Calculations on Ni replacing Si at the (114)[1-10] STGB in C11b WSi2 (0.82 nm² per solute atom) with RPBE (remark: not checked against measurements) yield a segregation energy from a substitutional site in bulk WSi2 (negative if bound) (most stable site) of -1.67 eV.

With r2SCAN, we obtain for Cu replacing Si at the coincidence heterointerface of the tetragonal polymorph of WSi2, (110) face, and the N-terminated (111) face of TiN (area per solute 0.71 nm², supercell with 4:9 surface cells, rotation angle 0.2°, in-plane strains in TiN of 1.2% and 0.4%) (remark: not checked against measurements; an idealized interface, with no sites tried inside the TiN) a segregation energy from a substitutional site in bulk WSi2 (negative if bound) (most stable site) of -0.06 eV.

Calculations on substitutional Ti on Si sites at the WSi2(110)/TaN(0001) interface (tetragonal WSi2, Ta-terminated WC-type TaN) (area per solute 0.71 nm², supercell with 4:9 surface cells, rotation angle 0.2°, in-plane strains in TaN of 3.1% and 2.3%) with r2SCAN (remark: not checked against measurements; an idealized interface, with no sites tried inside the TaN) yield a segregation energy from a substitutional site in bulk WSi2 (negative if bound) (most stable site) of -1.24 eV.